Calculated properties

| crystal | symmetry | system | theory | remark | result |
|---|---|---|---|---|---|
| elementary step Ni(C2H5)Cl* + * → NiCl* + C2H5* on Al-terminated NiAl(100) | - | - | rev-vdW-DF2 | - | Ni-C separation at the saddle point for the dissociating bond 3.43 Å; TS imaginary mode frequency with a frozen slab (absolute value) 99 1/cm; total net Bader charge of the adsorbed species in the TS geometry -2.80 e; zero-point energy correction to the forward activation energy -0.04 eV |
| 4H-silicon carbide | - | Al_Si–Cl_C pair, 4H polytype, charge -1, spin 1/2, on the hexagonal site of C and the quasi-cubic site of Si, about C1 symmetry, nucleus: Si with 4 C at 1.88 to 1.90 Å, 2.65 Å from the atom with the most spin | PBEsol on HSE06 geometries | - | Voronoi atomic spin population ρ 0.052 electrons |
| SiMe3Cl adsorbed on hydroxylated tetragonal SrTiO3(001), SrO-ended, with 3.3 OH that bridge two Sr and 3.3 lattice OH per nm² | - | non-dissociative adsorption, θ = 0.83 nm⁻² | ωB97M-V//r2SCAN+rVV10 | not checked against measurements; the real surface's reconstruction is left out; the surface is metastable, as it has a lower form; at best metastable, as a reacted form is lower in r2SCAN+rVV10 | binding energy to the surface (negative if bound) -0.62 eV |
| interstitial Pd inside the layer in free-standing monolayer 2H-MoSe2 | - | - | dielectric-dependent range-separated hybrid r2SCAN | a charge is only barely stable | stable charge state at midgap Fermi level 0.00 e; maximum stable charge state 2 e; lowest thermodynamically stable charge state -1 e |
| bare, unpassivated NiSi(010) (space group No. 62, Pnma setting, b shortest) | - | Cl atom (bonded to Al, and to Ni of the surface) of intact adsorbed AlMeCl2, at a coverage of 0.89/nm² | r2SCAN ΔSCF on r2SCAN+rVV10 geometries | not checked against measurements; the thin slab distorts; the surface is metastable, as it has a lower form; at best metastable, as a reacted form is lower | core-level Cl 2p3/2 binding-energy shift (relative to Cl bonded to Al in gaseous AlMeCl2, after adding the adsorbate-free surface's work function) -2.22 eV; initial-state part of the Cl 2p3/2 shift (relative to Cl bonded to Al in gaseous AlMeCl2, after adding the adsorbate-free surface's work function) 0.43 eV; final-state (screening) part of the Cl 2p3/2 shift (relative to Cl bonded to Al in gaseous AlMeCl2, after adding the adsorbate-free surface's work function) -2.65 eV |
| formation of Rh(CH2CHCH)(CO)2* and H* from Rh(CH2CHCH2)(CO)2* on the Al/Rh-terminated RhAl(110) slab with CH3CH(CH2)CH3 preadsorbed at a surface density of 2.0 nm⁻² | - | supercell area of 1.01 nm² | rev-vdW-DF2 | this method missed its lab check on clean surfaces' barriers; the barrier may be too high, as the path starts above the reactants' lowest state | transition-state energy relative to the gas-phase reactant -2.11 eV; transition-state destabilization relative to the clean surface, both energies referenced to the gas (positive = less stable) -0.25 eV |
| O in a subsurface interstitial site of stepped Ir(211) | - | O coverage of 1.4 atoms/nm², most favorable site 2.15 to 4.3 Å beneath the surface | rev-vdW-DF2 | - | signed vertical distance of O above the clean slab's top atoms -2.98 Å; shortest O–Ir distance 1.95 Å; Bader charge on O -0.85 e |
| amorphous Ga-Zn oxide (Ga:Zn = 1:2) | - | Zn atom (with a share of the trapped electrons; neighbours O at 1.95, 1.95 and 2.02 Å; nearest metal Ga at 2.51 Å; 1.42 Å from the defect) at an O vacancy (charge 0; the missing O was bonded to 1 Ga and 3 Zn; nearest metals Zn at 1.4 Å, Ga at 1.7 Å, Zn at 1.9 Å, Zn at 2.4 Å and Zn at 3.4 Å) | r²SCAN | such values missed their lab check; a learned potential made the glass | ⁶⁷Zn C_Q 17.6 MHz; η (EFG) 0.37 |
| orthorhombic antipolar HfO2 (space group No. 61, Pbca) containing sodium on 6.25% of its cation sites and charge-balancing oxygen vacancies on 4.69% of its O sites | - | 0 GPa, Hf30Na2O61 quasirandom supercell, single configuration | PBEsol | not checked against measurements | ΔE vs. Pca2_1 -12.7 meV per formula unit |
| a-Ga-Zn-O (cation ratio Ga:Zn = 1:1) | - | O atom (bonded to 1 Ga and 3 Zn; 3.24 Å from the defect) at an O vacancy with one H 2.2 Å away (charge -1; as H on metal; the missing O was bonded to 1 Ga and 3 Zn; the metals nearest to the vacant site are Zn at 1.5 Å, Zn at 1.9 Å, Zn at 2.1 Å, Ga at 2.3 Å and Ga at 3.4 Å) | r²SCAN | not checked against measurements; a learned potential made the glass; the structure isn't a minimum in HSE06; metals trap two of the electrons; without the cell's charged background, about 0.2 eV higher per unit of positive charge; with the core hole its sign may differ | initial-state contribution to the O 1s binding energy shift from the average over O atoms in the defect-free film -0.06 eV; initial-state chemical shift of the O 1s XPS binding energy from the same atom's defect-free value 0.03 eV |
| cubic niobium carbide | Fm-3m | vacancy-assisted Ni migration, C-site species + V_C pair, chemical-potential range cut off by elemental precipitation or spontaneous vacancies, stability against other compounds not imposed | r²SCAN | this method missed its lab check; diffusion in real samples may be far faster | Nb-rich activation energy for diffusion via equilibrium vacancies 2.58 eV; C-rich activation energy for diffusion via equilibrium vacancies 2.64 eV |
| atomic F adsorbed on Ru/Si-terminated CsCl-type RuSi(110) precovered with 10.3 F per nm² | - | 0.97 nm² cell | RPBE//rev-vdW-DF2 | the same calculation in rev-vdW-DF2 missed its lab check on clean surfaces; the surface itself rearranges; the layer rearranges into a lower form than its reference; an adsorbed state may be short-lived; the search may have missed a lower arrangement of the layer; may include a further rebuilding of the surface; the layer is metastable | ΔE_ads (negative for stable adsorption) -3.72 eV; ΔE_ads relative to the clean surface (positive = weaker adsorption) 0.59 eV |
| tetragonal niobium arsenide | I4_1md | freestanding 1.13 nm thick membrane with (112) surface orientation, made, 10 atomic planes, asymmetric terminations, Nb-terminated upper surface with an ordered array of 3.2 Cl adatoms per nm², 300 K, current parallel to [11-1] | r²SCAN | not checked against measurements; magnetic here, unlike the bulk, perhaps spuriously; functionals differ widely on its moments; very sensitive to the Fermi level | conductance per unit width in the ballistic limit (Fermi energy shifted by -0.2 eV) 1.66 G₀/nm; conductance per unit width in the ballistic limit (Fermi energy shifted by -0.1 eV) 0.748 G₀/nm; conductance per unit width in the ballistic limit (Fermi energy shifted by +0.1 eV) 1.47 G₀/nm; conductance per unit width in the ballistic limit (Fermi energy shifted by +0.2 eV) 2.84 G₀/nm |
| clean Ge(100)-p(2×2) with buckled dimers | - | Al atom (in AlCl2; bonded to 2 Cl, and to 2 Ge of the surface) of the adsorbed product of the step AlCl3 → AlCl2* + Cl*, at a coverage of 0.78/nm² | PBEsol ΔSCF on r2SCAN+rVV10 geometries | not checked against measurements; the product may have lower forms | Al 2p3/2 binding energy shift relative to Al bonded to 3 Cl in gas-phase AlCl3 -4.22 eV |
| cubic ordered Ga0.25Al0.75P | P-43m | H_i center, alloy with ordered site occupancies | DD-RSH-CAM | a lower state may be missing; this method missed its lab check | E(+/-) - E_VBM 1.46 eV; E_CBM - E(+/-) 0.99 eV |
| non-crystalline In–Ga–Zn oxide with [In]:[Ga]:[Zn] = 5:1:3 | - | In atom (with a share of the trapped electrons; neighbours O at 2.10, 2.17, 2.21 and 2.33 Å; nearest metal In at 2.90 Å; 1.83 Å from the defect) at an O vacancy with one H 2.5 Å away (charge -1; as H on metal; the missing O was bonded to 3 In and 1 Zn; the metals nearest to the vacant site are In at 1.6 Å, In at 1.8 Å, Zn at 2.7 Å, In at 2.7 Å and In at 3.3 Å) | LAK ΔSCF on r2SCAN geometries | not checked against measurements; a learned potential made the glass; metals trap two of the electrons, and in HSE06 such forms are almost never as stable as charge +1; without the cell's charged background, about 0.2 eV higher per unit of positive charge | In 3d XPS binding energy shift vs. the mean over In atoms in the defect-free film -0.29 eV |